Task: estimate the r²SCAN result for rhombohedral COSc2 (R-3m, #166).
Answer: visible light transmission (VLT) at 10 nm film thickness 44 %, localised surface plasmon Q factor (−ε_1/ε_2) for 633 nm light 0.00, R at 633 nm 33 %, polarization contrast in reflectance at 633 nm 3 points, mean interband contribution to Im ε between 800 and 2500 nm 6.8 and ⟨σ_abs⟩/V over the 700–1350 nm band for a small sphere in H₂O 4.0 μm² per μm³

Q: What does r²SCAN+rVV10 give for monoclinic PdSe2?
A: The visible light transmission (VLT) at 10 nm film thickness is 17 %, the localised surface plasmon Q factor (−ε_1/ε_2) for 633 nm light is 0.00, the R at 633 nm is 54 % and the polarization contrast in reflectance at 633 nm is 6 points.

Q: What does r²SCAN give for tetragonal MoO4Sn (I4_1md, #109)?
A: The visible light transmission (VLT) at 10 nm film thickness is 95 %, the localised surface plasmon Q factor (−ε_1/ε_2) for 633 nm light is 0.00, the R at 633 nm is 10 %, the polarization contrast in reflectance at 633 nm is 8 points, the mean interband contribution to Im ε between 800 and 2500 nm is 6.0 and the ⟨σ_abs⟩/V over the 700–1350 nm band for a small sphere in H₂O is 11.2 μm² per μm³.

Q: What does r²SCAN give for hexagonal Fe3Sc2Si (P6_3/mmc, #194)?
A: The visible light transmission (VLT) at 10 nm film thickness is 19 %, the localised surface plasmon Q factor (−ε_1/ε_2) for 633 nm light is 0.05, the R at 633 nm is 57 %, the polarization contrast in reflectance at 633 nm is 12 points, the mean interband contribution to Im ε between 800 and 2500 nm is 43.6 and the ⟨σ_abs⟩/V over the 700–1350 nm band for a small sphere in H₂O is 3.7 μm² per μm³.

Task: estimate the r²SCAN+rVV10 result for trigonal BiSb2Te3 (P-3m1, #164).
Answer: visible light transmission (VLT) at 10 nm film thickness 7 %, localised surface plasmon Q factor (−ε_1/ε_2) for 1550 nm light 0.00, R at 1550 nm 57 % and polarization contrast in reflectance at 1550 nm 2 points

Q: What does r²SCAN give for orthorhombic AsC2Ho4 (Cmcm, #63)?
A: The visible light transmission (VLT) at 10 nm film thickness is 40 %, the localised surface plasmon Q factor (−ε_1/ε_2) for 633 nm light is 0.00, the R at 633 nm is 36 %, the polarization contrast in reflectance at 633 nm is 5 points, the mean interband contribution to Im ε between 800 and 2500 nm is 9.2 and the ⟨σ_abs⟩/V over the 700–1350 nm band for a small sphere in H₂O is 4.5 μm² per μm³.

Q: What does r²SCAN give for orthorhombic AlB4Cr3 (Pmmm, #47)?
A: The visible light transmission (VLT) at 10 nm film thickness is 24 %, the localised surface plasmon Q factor (−ε_1/ε_2) for 532 nm light is 0.00, the R at 532 nm is 50 % and the polarization contrast in reflectance at 532 nm is 4 points.

Q: What does r²SCAN give for Hg2GeSiSb4 (I-4)?
A: The visible light transmission (VLT) at 10 nm film thickness is 27 %, the localised surface plasmon Q factor (−ε_1/ε_2) for 633 nm light is 0.00, the R at 633 nm is 41 %, the polarization contrast in reflectance at 633 nm is 5 points and the red-green coordinate a* minus yellow-blue coordinate b* is 0.7.

Task: estimate the r²SCAN+rVV10 result for VTe2 (P-6m2).
Answer: visible light transmission (VLT) at 10 nm film thickness 34 %, localised surface plasmon Q factor (−ε_1/ε_2) for 633 nm light 0.00, R at 633 nm 39 % and polarization contrast in reflectance at 633 nm 11 points

Task: estimate the r²SCAN result for rhombohedral Ge7Ir3Tm (R-3c, #167).
Answer: visible light transmission (VLT) at 10 nm film thickness 19 %, localised surface plasmon Q factor (−ε_1/ε_2) for 633 nm light 0.00, R at 633 nm 50 %, polarization contrast in reflectance at 633 nm 3 points, mean interband contribution to Im ε between 800 and 2500 nm 15.6 and ⟨σ_abs⟩/V over the 700–1350 nm band for a small sphere in H₂O 2.34 μm² per μm³